freestanding HfO$_{2}$ membrane with (111) faces and 5 cation layers, derived from the polar oIII polymorph (Pca2_1), polar axis c, with 5 H2O taken up on each face per 45 Å² cell / PBEsol on r2SCAN+rVV10 geometries (remark: not checked against measurements; some molecules are loosely bound and turn easily; sensitive to the arrangement of H) / E$_{vac}$(P+ face) − E$_{vac}$(P− face): -2.98 eV